Simulation summary

crystal, case, theory, remark, result
amorphous ternary oxide containing gallium and zinc in a mole ratio of 1 to 1, "Zn atom (bonded to 4 O; 3.22 Å from the defect) at an O vacancy (charge 0; the missing O was bonded to 3 Ga; nearest metals Ga at 1.5 Å, Ga at 1.9 Å, Ga at 2.1 Å, Zn at 3.2 Å and Zn at 3.6 Å)", LAK on r2SCAN geometries, "such values missed their lab check; a learned potential made the glass; includes a lasting rearrangement of the glass; the sign means little, as η is near 1", ⁶⁷Zn C_Q 26.4 MHz
a-In–Ga–Zn–O with cation ratio In:Ga:Zn = 1:4:1, "Zn atom (bonded to 4 O at 1.92 to 2.24 Å), no defects, quench #6", r²SCAN, such values missed their lab check; a learned potential made the glass, ⁶⁷Zn C_Q 47.6 MHz; EFG asymmetry parameter η 0.55